r2SCAN+rVV10 predicts that SbScSe2Te in No. 160 (+2.25% uniaxial strain along [1-100]) has an effective mass of electrons of 0.76 m0. r2SCAN+rVV10 predicts that Hg2CrO4 in C2/c has an effective mass of electrons of 0.74 m0. PBE+D3(BJ) predicts that Cd3Ga2O8Sn in No. 8 (-1.2% biaxial strain in the (001) plane) has an effective mass of electrons of 0.17 m0. DFT (PBEsol) predicts that S2TeZn3 in No. 156 has an effective mass of electrons of 0.13 m0. r2SCAN meta-GGA gives Al2GaO6Sc in No. 146 (+3.38% shear strain between [1-100] and [0001]) an effective mass of electrons of 0.49 m0. DFT (PBEsol) gives TiSiO4 in P2 (remark: doubtful) an effective mass of electrons of 5.41 m0. DFT (PBE) gives AlGa5Sb6 in No. 156 (at 4.5 GPa) an effective mass of electrons of 0.03 m0. DFT (PBEsol) gives a sheet of In6Se5S an effective mass of electrons of 0.19 m0. AM05 gives AgCs2S4Ta in No. 70 (+3% uniaxial strain along [100], other dimensions held) an effective mass of electrons of 2.43 m0. DFT (PBEsol) predicts that O8Si2SnTi in No. 119 has an effective mass of electrons of 2.24 m0. WC gives a nanosheet of ordered WSe1.5Te0.5 (+3.2% biaxial strain in its plane) an effective mass of electrons of 0.30 m0. r2SCAN meta-GGA gives CdMgO3Zn in No. 156 (+1% biaxial strain in the (11-20) plane) an effective mass of electrons of 0.23 m0. r2SCAN+rVV10 predicts that ordered Ga0.75Al0.25P in No. 160 (at 4.5 GPa) has an effective mass of electrons of 0.39 m0. DFT (PBEsol) predicts that wurtzite aluminum nitride (-1% uniaxial strain along [0001]) has an effective mass of electrons of 0.30 m0. DFT (PBEsol) predicts that AsBi2O8V in No. 82 has an effective mass of electrons of 2.25 m0. rev-vdW-DF2 gives orthorhombic germanium selenide (-1.5% uniaxial strain along [001]) an effective mass of electrons of 0.23 m0. DFT (PBEsol) gives HfO4Sn in No. 18 an effective mass of electrons of 0.37 m0. r2SCAN meta-GGA predicts that ordered In0.5Sc0.5N in No. 156 has an effective mass of electrons of 0.22 m0. GLLB-SC gives Ta2O5 (tantalum pentoxide) in No. 65 (+2% biaxial strain in the (100) plane) (remark: doubtful) an effective mass of electrons of 0.59 m0. PW91 predicts that CaPbTe2 in No. 123 has an effective mass of electrons of 0.14 m0. DFT-LDA gives Li2Mg2NP in No. 160 an effective mass of electrons of 0.19 m0. PBE+D3 predicts that ordered Sn0.5Ge0.5N in No. 46 (-0.5% biaxial strain in the (001) plane) (remark: doubtful: the differences between the cells may be largely numerical noise or rounding) has an effective mass of electrons of 0.26 m0. DFT (PBEsol) predicts that Cd6Se5Te in Cm (+1.6% biaxial strain in the (100) plane, other dimensions held) has an effective mass of electrons of 0.06 m0. DFT (PBE) gives AsGa3P2 in No. 9 an effective mass of electrons of 0.07 m0. r2SCAN meta-GGA gives CO4Sn in No. 166 an effective mass of electrons of 0.53 m0. PBE+rVV10L predicts that AlInMgO4 in No. 160 has an effective mass of electrons of 0.30 m0. DFT (PBEsol) predicts that defect chalcopyrite HgGa2Se4 in I-4 (+1.5% uniaxial strain along [001], other dimensions held) has an effective mass of electrons of 0.10 m0. DFT (PBEsol) predicts that AlF3 (aluminum fluoride) in No. 221 has an effective mass of electrons of 0.54 m0. DFT (PBEsol) gives Al2BiO8Ta in No. 3 an effective mass of electrons of 0.56 m0. revPBE predicts that a nanosheet of Bi2Te4Zn has an effective mass of electrons of 0.24 m0. DFT (PBEsol) gives half-Heusler BiCoHf in No. 216 an effective mass of electrons of 1.46 m0. DFT (PBEsol) predicts that HfGeO4 (hafnium germanate) in No. 113 (+1.2% biaxial strain in the (001) plane) has an effective mass of electrons of 0.40 m0.